Computed values

[r2SCAN] trigonal CoS2Ti (P-31m): V/N = 15.2 Å^3/atom
[WC] orthorhombic AsMgSb (Pna21): V/N = 31.0 Å^3/atom
[PBEsol] YScInN3 (P3m1), -0.75% biaxial strain in the (10-10) plane: V/N = 12.5 Å^3/atom
[MACE-MPA-0 (machine-learned potential)] AgBi3Se6 (P-1): V/N = 28.5 Å^3/atom